| formula | space group | theory | result |
|---|---|---|---|
| ZnGaSn | I4mm, no. 107 | r²SCAN | 5s orbital population per Sn atom (occupied states) 1.6; EF-referenced center of mass of the occupied Sn 5s partial DOS -6.68 eV; 5p orbital population per Sn atom (occupied states) 2.6; EF-referenced center of mass of the occupied Sn 5p partial DOS -3.71 eV |
| Sn4BiSb | Pmmm | r2SCAN+rVV10 | 5s orbital population per Sn atom (occupied states) 1.6; EF-referenced center of mass of the occupied Sn 5s partial DOS -6.88 eV; 5p orbital population per Sn atom (occupied states) 2.4; EF-referenced center of mass of the occupied Sn 5p partial DOS -3.22 eV; 6s orbital population per Bi atom (occupied states) 1.8; EF-referenced center of mass of the occupied Bi 6s partial DOS -10.93 eV |
| Sc2IrZn | Fm-3m, no. 225 | r²SCAN | 3d orbital population per Sc atom (occupied states) 2.0; EF-referenced center of mass of the occupied Sc 3d partial DOS -2.27 eV; 5d orbital population per Ir atom (occupied states) 8.1; EF-referenced center of mass of the occupied Ir 5d partial DOS -2.88 eV; 3d orbital population per Zn atom (occupied states) 9.9; EF-referenced center of mass of the occupied Zn 3d partial DOS -7.50 eV |
| ZrIr2Si2 | I4/mmm, no. 139 | r²SCAN | 4d orbital population per Zr atom (occupied states) 3.0; EF-referenced center of mass of the occupied Zr 4d partial DOS -2.81 eV; 5d orbital population per Ir atom (occupied states) 8.1; EF-referenced center of mass of the occupied Ir 5d partial DOS -4.00 eV; 3p orbital population per Si atom (occupied states) 2.9; EF-referenced center of mass of the occupied Si 3p partial DOS -5.05 eV |
| Y2Ni4Zn5 | Fmmm, no. 69 | r²SCAN | 4d orbital population per Y atom (occupied states) 2.4; EF-referenced center of mass of the occupied Y 4d partial DOS -2.26 eV; 3d orbital population per Ni atom (occupied states) 9.0; EF-referenced center of mass of the occupied Ni 3d partial DOS -1.60 eV; 3d orbital population per Zn atom (occupied states) 10; EF-referenced center of mass of the occupied Zn 3d partial DOS -7.39 eV |
| Sc3Ga2Al | Cmmm | r²SCAN | 3d orbital population per Sc atom (occupied states) 2.0; EF-referenced center of mass of the occupied Sc 3d partial DOS -2.00 eV; 4s orbital population per Ga atom (occupied states) 1.2; EF-referenced center of mass of the occupied Ga 4s partial DOS -6.87 eV; 4p orbital population per Ga atom (occupied states) 2.4; EF-referenced center of mass of the occupied Ga 4p partial DOS -2.78 eV |
| AcAg2Ge2 | I4/mmm, no. 139 | r²SCAN | 6d orbital population per Ac atom (occupied states) 2.2; EF-referenced center of mass of the occupied Ac 6d partial DOS -3.00 eV; 5f orbital population per Ac atom (occupied states) 0.4; EF-referenced center of mass of the occupied Ac 5f partial DOS -3.58 eV; 4d orbital population per Ag atom (occupied states) 9.7; EF-referenced center of mass of the occupied Ag 4d partial DOS -5.22 eV |
| BaV(PO4)2 | C2/m, no. 12 | r2SCAN+U | 5p orbital population per Ba atom (occupied states) 6.0; occupied Ba 5p band centre relative to the VBM -10.82 eV; 3d orbital population per V atom (occupied states) 2.9; occupied V 3d band centre relative to the VBM -3.49 eV; 3p orbital population per P atom (occupied states) 1.0; occupied P 3p band centre relative to the VBM -5.71 eV |
| Hf3Se4 | P63/m, no. 176 | r²SCAN | 5d orbital population per Hf atom (occupied states) 3.1; 4p orbital population per Se atom (occupied states) 4.4; EF-referenced center of mass of the occupied Se 4p partial DOS -4.54 eV |
| Sc6SiTe5 | C2/m, no. 12 | r²SCAN | 3d orbital population per Sc atom (occupied states) 1.9; EF-referenced center of mass of the occupied Sc 3d partial DOS -2.56 eV; 3p orbital population per Si atom (occupied states) 3.4; EF-referenced center of mass of the occupied Si 3p partial DOS -2.41 eV; 5s orbital population per Te atom (occupied states) 1.7; EF-referenced center of mass of the occupied Te 5s partial DOS -12.48 eV |
| Pb8Ti8O23 | Pm, no. 6 | r2SCAN+U | 6s orbital population per Pb atom (occupied states) 1.8; occupied Pb 6s band centre relative to the VBM -7.76 eV; 6p orbital population per Pb atom (occupied states) 1.0; occupied Pb 6p band centre relative to the VBM -5.50 eV; 3d orbital population per Ti atom (occupied states) 2.0; occupied Ti 3d band centre relative to the VBM -5.60 eV |
| Na2PbUF8 | Pmmm, no. 47 | r2SCAN+U | 6s orbital population per Pb atom (occupied states) 1.9; occupied Pb 6s band centre relative to the VBM -5.47 eV; 6p orbital population per Pb atom (occupied states) 0.7; occupied Pb 6p band centre relative to the VBM -4.49 eV; 6d orbital population per U atom (occupied states) 1.1; occupied U 6d band centre relative to the VBM -5.73 eV |
| Sr2YGaCr2O7 | Ima2 | r2SCAN+U | 4d orbital population per Y atom (occupied states) 1.3; occupied Y 4d band centre relative to the VBM -4.05 eV; 4s orbital population per Ga atom (occupied states) 0.5; occupied Ga 4s band centre relative to the VBM -6.90 eV; 4p orbital population per Ga atom (occupied states) 0.8; occupied Ga 4p band centre relative to the VBM -4.56 eV |
| Ag3WO3F3 | R3 | r²SCAN | 2p orbital population per F atom (occupied states) 5.6; occupied F 2p band centre relative to the VBM -4.52 eV |
| LaTiP2 | R-3m | r²SCAN | 5d orbital population per La atom (occupied states) 2.2; 4f orbital population per La atom (occupied states) 0.2; EF-referenced center of mass of the occupied La 4f partial DOS -1.99 eV; 3d orbital population per Ti atom (occupied states) 2.7; EF-referenced center of mass of the occupied Ti 3d partial DOS -2.56 eV; 3p orbital population per P atom (occupied states) 3.8 |
| NbCr4Al | F-43m, no. 216 | r²SCAN | 4d orbital population per Nb atom (occupied states) 4.3; EF-referenced center of mass of the occupied Nb 4d partial DOS -2.07 eV; 3d orbital population per Cr atom (occupied states) 5.2; EF-referenced center of mass of the occupied Cr 3d partial DOS -1.96 eV; 3p orbital population per Al atom (occupied states) 2.3; EF-referenced center of mass of the occupied Al 3p partial DOS -3.23 eV |
| K3Ce2AcS6 | C2/m | r2SCAN+rVV10 | 3p orbital population per K atom (occupied states) 6.0; occupied K 3p band centre relative to the VBM -14.38 eV; 5d orbital population per Ce atom (occupied states) 1.7; 4f orbital population per Ce atom (occupied states) 1.2; occupied Ce 4f band centre relative to the VBM -0.25 eV; 6d orbital population per Ac atom (occupied states) 1.8 |
| C13H14N2O2 | P-1, no. 2 | r2SCAN+rVV10 | 2p orbital population per C atom (occupied states) 2.7; occupied C 2p band centre relative to the VBM -5.36 eV; 1s orbital population per H atom (occupied states) 0.7; occupied H 1s band centre relative to the VBM -5.91 eV; 2p orbital population per O atom (occupied states) 4.6; occupied O 2p band centre relative to the VBM -4.15 eV |
| La3ZnSn2 | Pnma, no. 62 | r²SCAN | 5s orbital population per Sn atom (occupied states) 1.4; EF-referenced center of mass of the occupied Sn 5s partial DOS -7.17 eV; 5p orbital population per Sn atom (occupied states) 3.2; EF-referenced center of mass of the occupied Sn 5p partial DOS -1.69 eV |
| RbFeVSe3 | P21/m, no. 11 | r²SCAN | 4p orbital population per Rb atom (occupied states) 6.0; EF-referenced center of mass of the occupied Rb 4p partial DOS -11.65 eV; 3d orbital population per Fe atom (occupied states) 6.5; EF-referenced center of mass of the occupied Fe 3d partial DOS -3.35 eV; 3d orbital population per V atom (occupied states) 3.7; EF-referenced center of mass of the occupied V 3d partial DOS -1.78 eV |
| CaPdF6 | R-3, no. 148 | r²SCAN | 4d orbital population per Pd atom (occupied states) 7.5; occupied Pd 4d band centre relative to the VBM -3.24 eV; 2p orbital population per F atom (occupied states) 5.6; occupied F 2p band centre relative to the VBM -2.48 eV |
| Ta10TeSe3 | P4mm, no. 99 | r2SCAN+rVV10 | 5d orbital population per Ta atom (occupied states) 4.0; EF-referenced center of mass of the occupied Ta 5d partial DOS -2.31 eV; 5s orbital population per Te atom (occupied states) 1.8; EF-referenced center of mass of the occupied Te 5s partial DOS -12.28 eV; 5p orbital population per Te atom (occupied states) 4.1; EF-referenced center of mass of the occupied Te 5p partial DOS -4.25 eV |
| C16H14N4O2S | P-1, no. 2 | r2SCAN+rVV10 | 2p orbital population per N atom (occupied states) 3.1; occupied N 2p band centre relative to the VBM -5.01 eV; 3p orbital population per S atom (occupied states) 1.5; occupied S 3p band centre relative to the VBM -7.99 eV |
| Ni5Ga3Ge2 | Cmcm, no. 63 | r²SCAN | 3d orbital population per Ni atom (occupied states) 8.9; EF-referenced center of mass of the occupied Ni 3d partial DOS -2.28 eV; 4s orbital population per Ga atom (occupied states) 1.1; EF-referenced center of mass of the occupied Ga 4s partial DOS -7.27 eV; 4p orbital population per Ga atom (occupied states) 2.3; EF-referenced center of mass of the occupied Ga 4p partial DOS -4.49 eV |
| NbPd2Ag | P4/mmm, no. 123 | r²SCAN | 4d orbital population per Nb atom (occupied states) 4.1; EF-referenced center of mass of the occupied Nb 4d partial DOS -2.38 eV; 4d orbital population per Pd atom (occupied states) 9.3; EF-referenced center of mass of the occupied Pd 4d partial DOS -3.11 eV; 4d orbital population per Ag atom (occupied states) 9.9; EF-referenced center of mass of the occupied Ag 4d partial DOS -4.44 eV |
| YScTeS | R3m, no. 160 | r²SCAN | 4d orbital population per Y atom (occupied states) 2.3; 3d orbital population per Sc atom (occupied states) 2.0; EF-referenced center of mass of the occupied Sc 3d partial DOS -2.75 eV; 5s orbital population per Te atom (occupied states) 1.7; EF-referenced center of mass of the occupied Te 5s partial DOS -12.48 eV; 5p orbital population per Te atom (occupied states) 4.6 |
| Pd8Al2Ge | Immm, no. 71 | r²SCAN | 4p orbital population per Ge atom (occupied states) 2.6; EF-referenced center of mass of the occupied Ge 4p partial DOS -4.42 eV |
| CrMn3Ga2C2 | P3m1, no. 156 | r²SCAN | 4p orbital population per Ga atom (occupied states) 2.3; EF-referenced center of mass of the occupied Ga 4p partial DOS -3.88 eV; 2p orbital population per C atom (occupied states) 3.3; EF-referenced center of mass of the occupied C 2p partial DOS -5.17 eV |
| TlPaGeO5 | C2/c, no. 15 | r²SCAN | 6s orbital population per Tl atom (occupied states) 1.9; occupied Tl 6s band centre relative to the VBM -2.44 eV; 6p orbital population per Tl atom (occupied states) 0.5; occupied Tl 6p band centre relative to the VBM -2.62 eV; 6d orbital population per Pa atom (occupied states) 1.6; occupied Pa 6d band centre relative to the VBM -3.75 eV |
| Nb6CoGa2 | P-62m, no. 189 | r²SCAN | 4p orbital population per Ga atom (occupied states) 2.3; EF-referenced center of mass of the occupied Ga 4p partial DOS -2.52 eV |
| Ti2TaPb | P4/mmm, no. 123 | r²SCAN | 6p orbital population per Pb atom (occupied states) 3.0; EF-referenced center of mass of the occupied Pb 6p partial DOS -3.06 eV |
| La2Pt3InGa4 | P-4m2 | r²SCAN | 5s orbital population per In atom (occupied states) 0.9; EF-referenced center of mass of the occupied In 5s partial DOS -6.42 eV; 5p orbital population per In atom (occupied states) 2.1; EF-referenced center of mass of the occupied In 5p partial DOS -3.62 eV; 4s orbital population per Ga atom (occupied states) 1.1; EF-referenced center of mass of the occupied Ga 4s partial DOS -6.70 eV |